First-principles data

We ran PBEsol on α-lithium nitride (+3% (10-10) biaxial strain) and found that its energy relative to the unstrained structure is 6.896 meV/atom and its average in-plane stress (tensile positive) is 3.673 GPa.
We ran rigid-ion Morse (force field) on Ge1 O6 Si2 (No. 5) (uniaxial [010] strain of +1.5%) and found that its energy relative to the unstrained structure is 0.594 meV/atom and its uniaxial stress (tension positive) is 0.923 GPa.
When ordered Ga0.5Al0.5N (No. 31) (-1.5% (100) biaxial strain) is calculated with MACE-MPA-0 (machine-learned potential), the energy relative to the unstrained structure is 5.542 meV/atom and the average in-plane stress (tensile positive) is -5.284 GPa.
We ran LDA on orthorhombic sodium tetrafluoroborate (+2% (001) biaxial strain) and found that its energy relative to the unstrained structure is 2.669 meV/atom and its average in-plane stress (tensile positive) is 1.881 GPa.
We ran PBE on Ga2AsSb (Pmm2) (+2% biaxial strain in the (001) plane, other dimensions held) and found that its energy relative to the unstrained structure is 7.510 meV/atom and its average in-plane stress (tensile positive) is 2.212 GPa.
When S1 Se1 Sn1 (No. 186) (-0.8% (0001) biaxial strain) is calculated with PBE+D3(BJ), the energy relative to the unstrained structure is 1.314 meV/atom and the average in-plane stress (tensile positive) is -1.088 GPa.
We ran PBEsol on Mo2 Si6 W1 (No. 21) (uniaxial [010] strain of +1.6%) and found that its energy relative to the unstrained structure is 3.875 meV/atom and its uniaxial stress (tension positive) is 5.831 GPa.
We ran PET-OMat-S (machine-learned potential) on ordered Sn0.25Si0.75O2 (No. 65) (+2% (001) biaxial strain) and found that its energy relative to the unstrained structure is 8.137 meV/atom and its average in-plane stress (tensile positive) is 6.735 GPa.
We ran PET-OMat-S+D3(BJ) (machine-learned potential) on silver tetrafluoroaurate (No. 140) (+1% (001) biaxial strain) and found that its energy relative to the unstrained structure is 0.503 meV/atom and its average in-plane stress (tensile positive) is 0.498 GPa.
We ran PBEsol on ordered SrHf0.5Ti0.5O3 (No. 87) (+2% (110) biaxial strain) and found that its energy relative to the unstrained structure is 11.37 meV/atom and its average in-plane stress (tensile positive) is 7.143 GPa.
When Fe3PtNi8 (Pmmm) (+1.5% biaxial strain in the (001) plane) is calculated with EAM (force field), the energy relative to the unstrained structure is 2.021 meV/atom and the average in-plane stress (tensile positive) is 1.742 GPa.
We ran PET-OMat-S (machine-learned potential) on Ni6 Pd1 (No. 71) (+1.6% (010) biaxial strain) and found that its energy relative to the unstrained structure is 3.226 meV/atom and its average in-plane stress (tensile positive) is 2.648 GPa.